{"formula": "triclinic Mg3MoN4", "sg": "P-1, no. 2", "xc": "DFT-r2SCAN", "volume [Å³/atom]": 10}
{"formula": "Fe5N", "sg": "Pmma", "xc": "DFT-r2SCAN", "volume [Å³/atom]": 11}
{"formula": "orthorhombic Li5CuO3", "sg": "Cccm, no. 66", "xc": "DFT-r2SCAN", "volume [Å³/atom]": 9}
{"formula": "monoclinic BiSnCl5", "sg": "P2_1/c, no. 14", "xc": "r²SCAN+rVV10", "volume [Å³/atom]": 26}
{"formula": "monoclinic AgIrS2", "sg": "P2_1/m, no. 11", "xc": "DFT-r2SCAN", "volume [Å³/atom]": 20}
{"formula": "Ba3B2Te6", "sg": "R-3c", "xc": "DFT-r2SCAN", "volume [Å³/atom]": 37}
{"formula": "triclinic Cu2MnFeO4", "sg": "P-1, no. 2", "xc": "r²SCAN+U", "volume [Å³/atom]": 11}
{"formula": "tetragonal MnPd2Zn3", "sg": "P4/mmm, no. 123", "xc": "DFT-r2SCAN", "volume [Å³/atom]": 14}
{"formula": "BiAuO(SO4)", "sg": "C2/c", "xc": "r²SCAN+rVV10", "volume [Å³/atom]": 16}
{"formula": "orthorhombic Sr2TeO5", "sg": "Pna2_1, no. 33", "xc": "DFT-r2SCAN", "volume [Å³/atom]": 14}
{"formula": "hexagonal VCr3Ni3", "sg": "P-6m2, no. 187", "xc": "DFT-r2SCAN", "volume [Å³/atom]": 12}
{"formula": "monoclinic Tc5RuSb", "sg": "P2_1/m, no. 11", "case": "spin-unpolarized", "xc": "DFT-r2SCAN", "volume [Å³/atom]": 15}